First-principles data

TaAlO4 (I4_1md), at 600 K
functional: r2SCAN
single-grain lattice thermal conductivity κl (a axis, 100 nm grain): 3.8 W/m·K
lattice thermal conductivity κL of an individual 100 nm crystallite along the b axis: 3.8 W/m·K
intragranular κ_lat along the c axis (grain size 100 nm): 3.9 W/m·K

BaMnF5 (P212121), at 300 K
functional: r2SCAN+U
single-grain lattice thermal conductivity κl (a axis, 100 nm grain): 0.87 W/m·K
lattice thermal conductivity κL of an individual 100 nm crystallite along the b axis: 0.95 W/m·K
intragranular κ_lat along the c axis (grain size 100 nm): 0.97 W/m·K

OsFeO4 (I4_1md), at 300 K
functional: r2SCAN+U
single-grain lattice thermal conductivity κl (a axis, 100 nm grain): 8.8 W/m·K
lattice thermal conductivity κL of an individual 100 nm crystallite along the b axis: 8.8 W/m·K
intragranular κ_lat along the c axis (grain size 100 nm): 9.1 W/m·K

langasite NbFe3Ba3Si2O14, at 300 K
functional: r2SCAN+U
single-grain lattice thermal conductivity κl (a axis, 100 nm grain): 1.4 W/m·K
lattice thermal conductivity κL of an individual 100 nm crystallite along the b axis: 1.4 W/m·K
intragranular κ_lat along the c axis (grain size 100 nm): 2.2 W/m·K

AlMnSi (Pnma), at 600 K
functional: r2SCAN
single-grain lattice thermal conductivity κl (a axis, 100 nm grain): 8.7 W/m·K
lattice thermal conductivity κL of an individual 100 nm crystallite along the b axis: 9.1 W/m·K
intragranular κ_lat along the c axis (grain size 100 nm): 8.8 W/m·K

ScFeAg2O4 (P-3m1), at 300 K
functional: r2SCAN+U
single-grain lattice thermal conductivity κl (a axis, 100 nm grain): 11 W/m·K
lattice thermal conductivity κL of an individual 100 nm crystallite along the b axis: 11 W/m·K
intragranular κ_lat along the c axis (grain size 100 nm): 12 W/m·K

UBaTe4 (C2/m), at 600 K
functional: r2SCAN+rVV10
remark: metallic, and in good metals electrons carry most of the heat; the lattice part leaves out scattering by electrons, so may be too high
single-grain lattice thermal conductivity κl (a axis, 100 nm grain): 0.41 W/m·K
lattice thermal conductivity κL of an individual 100 nm crystallite along the b axis: 0.80 W/m·K
intragranular κ_lat along the c axis (grain size 100 nm): 0.44 W/m·K

TaVO4 (P2/c), at 300 K
functional: r2SCAN+U
single-grain lattice thermal conductivity κl (a axis, 100 nm grain): 7.1 W/m·K
lattice thermal conductivity κL of an individual 100 nm crystallite along the b axis: 5.5 W/m·K
intragranular κ_lat along the c axis (grain size 100 nm): 9.0 W/m·K

MgMnO5P (Cc), at 300 K
functional: r2SCAN+U
single-grain lattice thermal conductivity κl (a axis, 100 nm grain): 3.1 W/m·K
lattice thermal conductivity κL of an individual 100 nm crystallite along the b axis: 3.4 W/m·K
intragranular κ_lat along the c axis (grain size 100 nm): 3.4 W/m·K

Mn4NiO8 (C2/m), at 300 K
functional: r2SCAN+U
single-grain lattice thermal conductivity κl (a axis, 100 nm grain): 3.8 W/m·K
lattice thermal conductivity κL of an individual 100 nm crystallite along the b axis: 16 W/m·K
intragranular κ_lat along the c axis (grain size 100 nm): 5.4 W/m·K

ordered BeSnAs1.5P0.5 (C2), at 600 K
functional: r2SCAN
single-grain lattice thermal conductivity κl (a axis, 100 nm grain): 4.3 W/m·K
lattice thermal conductivity κL of an individual 100 nm crystallite along the b axis: 4.6 W/m·K
intragranular κ_lat along the c axis (grain size 100 nm): 4.8 W/m·K

ordered MgTe0.5Se0.5 (P3m1), at 300 K
functional: r2SCAN+rVV10
single-grain lattice thermal conductivity κl (a axis, 100 nm grain): 6.7 W/m·K
lattice thermal conductivity κL of an individual 100 nm crystallite along the b axis: 6.7 W/m·K
intragranular κ_lat along the c axis (grain size 100 nm): 4.7 W/m·K

CdCe2O2Se2 (P4_2/nmc), at 300 K
functional: r2SCAN
single-grain lattice thermal conductivity κl (a axis, 100 nm grain): 4.3 W/m·K
lattice thermal conductivity κL of an individual 100 nm crystallite along the b axis: 4.3 W/m·K
intragranular κ_lat along the c axis (grain size 100 nm): 0.76 W/m·K

FeGaIrO6 (P-31c), at 300 K
functional: r2SCAN+U
single-grain lattice thermal conductivity κl (a axis, 100 nm grain): 4.4 W/m·K
lattice thermal conductivity κL of an individual 100 nm crystallite along the b axis: 4.4 W/m·K
intragranular κ_lat along the c axis (grain size 100 nm): 3.7 W/m·K

CaYAgTe3 (Pnma), at 300 K
functional: r2SCAN+rVV10
single-grain lattice thermal conductivity κl (a axis, 100 nm grain): 0.59 W/m·K
lattice thermal conductivity κL of an individual 100 nm crystallite along the b axis: 1.4 W/m·K
intragranular κ_lat along the c axis (grain size 100 nm): 0.75 W/m·K

ordered Mg0.5Cd0.5Te (Amm2), at 300 K
functional: r2SCAN+rVV10
single-grain lattice thermal conductivity κl (a axis, 100 nm grain): 2.6 W/m·K
lattice thermal conductivity κL of an individual 100 nm crystallite along the b axis: 0.85 W/m·K
intragranular κ_lat along the c axis (grain size 100 nm): 0.87 W/m·K

Hf2CuLaN4 (Cmcm), at 600 K
functional: r2SCAN
single-grain lattice thermal conductivity κl (a axis, 100 nm grain): 3.3 W/m·K
lattice thermal conductivity κL of an individual 100 nm crystallite along the b axis: 2.0 W/m·K
intragranular κ_lat along the c axis (grain size 100 nm): 1.5 W/m·K

SrCaAs2 (P-62m), at 300 K
functional: r2SCAN+rVV10
single-grain lattice thermal conductivity κl (a axis, 100 nm grain): 2.5 W/m·K
lattice thermal conductivity κL of an individual 100 nm crystallite along the b axis: 2.5 W/m·K
intragranular κ_lat along the c axis (grain size 100 nm): 2.7 W/m·K

Ni5O8 (R-3m), at 300 K
functional: r2SCAN+U
single-grain lattice thermal conductivity κl (a axis, 100 nm grain): 21 W/m·K
lattice thermal conductivity κL of an individual 100 nm crystallite along the b axis: 21 W/m·K
intragranular κ_lat along the c axis (grain size 100 nm): 5.5 W/m·K

UBaP2S8 (P4_2/mbc), at 600 K
functional: r2SCAN+rVV10
single-grain lattice thermal conductivity κl (a axis, 100 nm grain): 0.58 W/m·K
lattice thermal conductivity κL of an individual 100 nm crystallite along the b axis: 0.58 W/m·K
intragranular κ_lat along the c axis (grain size 100 nm): 0.87 W/m·K

Ni2La2O5 (P4_2/m), at 600 K
functional: r2SCAN+U
single-grain lattice thermal conductivity κl (a axis, 100 nm grain): 2.9 W/m·K
lattice thermal conductivity κL of an individual 100 nm crystallite along the b axis: 2.9 W/m·K
intragranular κ_lat along the c axis (grain size 100 nm): 5.0 W/m·K

Ruddlesden-Popper Fe2Sr3O6, at 600 K
functional: r2SCAN+U
single-grain lattice thermal conductivity κl (a axis, 100 nm grain): 2.6 W/m·K
lattice thermal conductivity κL of an individual 100 nm crystallite along the b axis: 2.6 W/m·K
intragranular κ_lat along the c axis (grain size 100 nm): 1.8 W/m·K

MgVF4 (Cmmm), at 600 K
functional: r2SCAN+U
single-grain lattice thermal conductivity κl (a axis, 100 nm grain): 5.6 W/m·K
lattice thermal conductivity κL of an individual 100 nm crystallite along the b axis: 5.4 W/m·K
intragranular κ_lat along the c axis (grain size 100 nm): 8.4 W/m·K

IrCrFeO6 (P-31c), at 600 K
functional: r2SCAN+U
single-grain lattice thermal conductivity κl (a axis, 100 nm grain): 2.5 W/m·K
lattice thermal conductivity κL of an individual 100 nm crystallite along the b axis: 2.5 W/m·K
intragranular κ_lat along the c axis (grain size 100 nm): 2.6 W/m·K

ZrS2 (R-3m), at 300 K
functional: r2SCAN+rVV10
single-grain lattice thermal conductivity κl (a axis, 100 nm grain): 8.3 W/m·K
lattice thermal conductivity κL of an individual 100 nm crystallite along the b axis: 8.3 W/m·K
intragranular κ_lat along the c axis (grain size 100 nm): 1.3 W/m·K

LiP (P21/c), at 300 K
functional: r2SCAN
single-grain lattice thermal conductivity κl (a axis, 100 nm grain): 1.5 W/m·K
lattice thermal conductivity κL of an individual 100 nm crystallite along the b axis: 2.6 W/m·K
intragranular κ_lat along the c axis (grain size 100 nm): 1.3 W/m·K

Co2MgSbO6 (R3), at 300 K
functional: r2SCAN+U
single-grain lattice thermal conductivity κl (a axis, 100 nm grain): 8.3 W/m·K
lattice thermal conductivity κL of an individual 100 nm crystallite along the b axis: 8.3 W/m·K
intragranular κ_lat along the c axis (grain size 100 nm): 5.4 W/m·K

Cs4Pa3O10 (I4/mmm), at 300 K
functional: r2SCAN
remark: metallic, and in good metals electrons carry most of the heat; the lattice part leaves out scattering by electrons, so may be too high
single-grain lattice thermal conductivity κl (a axis, 100 nm grain): 3.4 W/m·K
lattice thermal conductivity κL of an individual 100 nm crystallite along the b axis: 3.4 W/m·K
intragranular κ_lat along the c axis (grain size 100 nm): 0.65 W/m·K

Rb2Ni3S4 (Fmmm), at 300 K
functional: r2SCAN
single-grain lattice thermal conductivity κl (a axis, 100 nm grain): 3.8 W/m·K
lattice thermal conductivity κL of an individual 100 nm crystallite along the b axis: 3.4 W/m·K
intragranular κ_lat along the c axis (grain size 100 nm): 0.44 W/m·K

ZrF4 (P2_1/c), at 300 K
functional: r2SCAN
single-grain lattice thermal conductivity κl (a axis, 100 nm grain): 3.8 W/m·K
lattice thermal conductivity κL of an individual 100 nm crystallite along the b axis: 3.6 W/m·K
intragranular κ_lat along the c axis (grain size 100 nm): 3.0 W/m·K

ordered ZnGeAs1.5P0.5 (C2), at 300 K
functional: r2SCAN
single-grain lattice thermal conductivity κl (a axis, 100 nm grain): 7.0 W/m·K
lattice thermal conductivity κL of an individual 100 nm crystallite along the b axis: 7.7 W/m·K
intragranular κ_lat along the c axis (grain size 100 nm): 7.5 W/m·K

Li2O2 (Pnma), at 300 K
functional: r2SCAN
single-grain lattice thermal conductivity κl (a axis, 100 nm grain): 5.2 W/m·K
lattice thermal conductivity κL of an individual 100 nm crystallite along the b axis: 8.3 W/m·K
intragranular κ_lat along the c axis (grain size 100 nm): 5.1 W/m·K